Calculated properties

Task: estimate the rev-vdW-DF2 on r2SCAN+rVV10 geometries result for one Xe atom in a-C:H with a hydrogen content of 36 at.% (simulation cell C₉₆H₅₄) (lowest-energy site in one cell, centered 2.33 Å from the nearest atom of the pristine glass, shortest contact Xe–H 2.45 Å) (remark: not checked against measurements; the glass is a bond-switching model).
Answer: energy of solution from the gas phase (negative if energetically favourable) 1.25 eV

Q: What does HSE06 on r2SCAN geometries give for amorphous SiOₓ (x = 1.5) containing one interstitial La atom (q = +1, midgap Fermi level, mean over the most stable site in each supercell) (remark: not checked against measurements; the glass is a bond-switching model)?
A: The solution energy relative to an isolated La atom is -4.31 eV.